{"compound": "ScAl", "space_group": "No. 221", "system": "Be_{Sc} center, chemical potentials bounded by the elemental phases or spontaneous vacancy formation, competing compounds not considered", "method": "RPBE on r2SCAN geometries", "remark": "not checked against measurements; may not be converged with the cell's size", "solution energy (Sc-rich, Be from bulk Be) [eV]": 1.52, "solution energy (Al-rich, Be from bulk Be) [eV]": 0.66}
{"compound": "clean amorphous HfO2 surface", "system": "etch step CH3F(g) → CH3 (on 1 O) + F (on 1 Hf), with the surface's O-Hf formed, and Hf-O parted (CH3F breaking its C-F bond), cell area 1.19 nm²", "method": "r2SCAN+rVV10", "remark": "one patch of a glass that a learned potential made", "zero-point correction to the activation barrier (from the adsorbed state) [eV]": -0.06, "zero-point correction to the transition-state energy (relative to the separated reactants) [eV]": 0.00, "zero-point correction to the adsorption energy before reaction [eV]": 0.06, "zero-point correction to the reaction energy (from the separated reactants to the product) [eV]": 0.05}
{"compound": "gas-phase reaction [Li(OtBu)]2 → 2 Li(OtBu)", "method": "a collision-limit estimate on ωB97M-V//PBE0-D3(BJ)", "remark": "not checked against measurements", "log10 of an upper bound on the high-pressure rate constant in s⁻¹ (200 °C)": -8.3, "log10 of an upper bound on the high-pressure rate constant in s⁻¹ (300 °C)": -3.7, "log10 of an upper bound on the high-pressure rate constant in s⁻¹ (400 °C)": -0.4}
{"compound": "alpha-cristobalite SiO2 (101) surface carrying 4.9 × 10¹⁴ single silanols/cm²", "system": "band of the antisymmetric N-C stretch of CH3 bonded to N (mixed with the rock of CH3 bonded to N; the lower in wavenumber of 2 such; one mode per cell) at the reacting site after the step O-H* + SiMe2(NMe2)2 → O-SiMe(NMe2)2* + CH4, simulation cell of 1.6 nm²", "method": "rev-vdW-DF2", "remark": "such values missed their lab check in r2SCAN+rVV10; the product may have lower forms", "harmonic wavenumber [cm-1]": 1127}